Computed values

r²SCAN run on SmCeN2 in R-3m finished: field gradient Vzz (N) = 0.16 ×10²¹ V/m², field gradient's asymmetry (N) = 0.00, quadrupole coupling size (N) = 0.079 MHz, highest NQR line (N) = 0.059 MHz
r²SCAN run on ZnFe2Sc6 in Immm finished: mean field temperature = 935 K, Curie Weiss temperature = 927 K, magnon bandwidth = 399 meV
r2SCAN+U run on TlMnF4·H2O in C2/c finished: hole mass (at 4° from a) = 8.6 m_e, hole mass (at 4° from the normal to the ab plane) = 16 m_e
r²SCAN run on LaMg2GaGe in I4mm finished: mean Bader basin volume (La) = 25.2 Å³, mean Bader basin volume (Mg) = 7.4 Å³, mean Bader basin volume (Ga) = 36.2 Å³, mean Bader basin volume (Ge) = 36.7 Å³